{"formula": "Rb2P3", "sg": "Fmmm", "case": "neutral vacant P site (site 1 of 2), cell size N_atoms = 30", "xc": "LDA", "computed widest gap near the Fermi level [eV]": 0.362, "computed gap between filled and empty levels [eV]": 0.000}
{"formula": "dizinc stannate (Zn2SnO4)", "sg": "Cmmm", "case": "substitutional S on the O site (3-fold site), substituted fraction x = 1/16", "xc": "HSE06", "computed widest gap near the Fermi level [eV]": 1.830, "computed gap between filled and empty levels [eV]": 1.830}